Simulation summary

Within PBEsol on rescaled r2SCAN geometries, F at a vacancy trap site in Ru (ruthenium) (P6<sub>3</sub>/mmc) (F next to 3 Ru) (remark: not checked against measurements) is found to have an interstitial F–vacancy binding energy without zero-point correction (positive = attractive) of 4.53 eV and a trapping energy of interstitial fluorine at the vacancy (positive if trapping is favourable, including r2SCAN zero-point energy) of 4.58 eV. F trapped at a vacancy of Al in TiAl (P4/mmm) (F next to 4 Ti) was studied in RPBE on rescaled r2SCAN geometries (remark: not checked against measurements; run without spin, though r2SCAN would give the crystal moments), where its interstitial F–vacancy binding energy without zero-point correction (positive = attractive) equals 1.95 eV and its trapping energy of interstitial fluorine at the vacancy (positive if trapping is favourable, including r2SCAN zero-point energy) equals 1.95 eV. Within PBEsol on rescaled r2SCAN geometries, fluorine trapped by the nitrogen vacancy in TiAlN<sub>2</sub> (I4<sub>1</sub>/amd) (F next to 3 Al and 3 Ti) (remark: not checked against measurements) is found to have an interstitial F–vacancy binding energy without zero-point correction (positive = attractive) of 5.52 eV and a trapping energy of interstitial fluorine at the vacancy (positive if trapping is favourable, including r2SCAN zero-point energy) of 5.53 eV. Within r2SCAN+rVV10 on rescaled r2SCAN geometries, fluorine trapped by the gold vacancy in AuAl<sub>2</sub> (purple plague) (Fm-3m) (F next to 2 Al) (remark: not checked against measurements) is found to have an interstitial F–vacancy binding energy without zero-point correction (positive = attractive) of 1.91 eV and a trapping energy of interstitial fluorine at the vacancy (positive if trapping is favourable, including r2SCAN zero-point energy) of 1.91 eV.